Q: What does HSEsol give for Ga4Al3P2As5 in Imm2?
A: The calculated smallest valence-to-conduction band gap at the same k-point is 1.986 eV.

Q: What does WC give for ordered Mo0.5W0.5Si2 in P4/nmm?
A: The N(E) within ~0.4 eV of EF is 0.112 states/eV per atom.

Q: What does PET-OMAD-S (machine-learned potential) give for Na3VTe4 in P-43m?
A: The Voigt–Reuss–Hill shear modulus is 1.42 GPa, the polycrystalline Young's modulus (Hill) is 3.96 GPa, the C11 is 13.50 GPa, the C12 is 2.89 GPa, the C44 is 0.32 GPa and the ν (Hill average) is 0.397.

Q: What does DFT (PBEsol) give for V5Pt in C2/m (remark: without LO-TO splitting)?
A: The highest Γ-point phonon frequency is 343 1/cm.

Task: estimate the DFT (PBEsol) result for PbZn3S2Se2 in Pmm2.
Answer: hole conductivity effective mass (directional harmonic mean) 0.328 mₑ

Q: What does DFT (r2SCAN) give for LaYSn2Sb2O12 in P31m?
A: The a-axis lattice constant is 5.322 Å, the unit-cell parameter c is 10.18 Å, the ρ_calc is 5.990 g/cm^3, the mean nearest-neighbor separation is 2.056 Å, the shortest La–X distance (X in the first shell) is 2.316 Å and the first-shell La bond distance (max.) is 2.316 Å.

Q: What does DFT (PBEsol) give for ordered RhCoHgAl0.75Ga0.25 in P-43m (at 6 GPa)?
A: The a-axis lattice constant is 6.043 Å, the ρ_calc is 12.04 g/cm^3, the mean nearest-neighbor separation is 2.614 Å, the shortest Rh–X distance (X in the first shell) is 2.615 Å, the first-shell Rh bond distance (max.) is 2.619 Å and the volumetric change is -2.984 %.

Task: estimate the DFT (r2SCAN) result for MgSe2 in R-3m.
Answer: cell volume per atom 24.7 Å³ per atom

Q: What does DFT (r2SCAN) give for CaCuAuSn2 in P1?
A: The N(E) within ~0.4 eV of EF is 0.366 states/eV per atom and the ΔE relative to the P2/c configuration is 2.168 meV/atom.

Task: estimate the DFT (r2SCAN) result for Re3Ge in Pm-3n.
Answer: formation energy per atom 0.51 eV/atom

Q: What does DFT-LDA give for Cu3Ag in P6_3/mmc?
A: The N(E) within ~0.2 eV of EF is 0.325 states/eV per atom.

Q: What does hybrid DFT (HSE06) give for MgBeZn4S6 in Cm?
A: The shortest S–X distance (X in the first shell) is 2.120 Å and the first-shell S bond distance (max.) is 2.443 Å.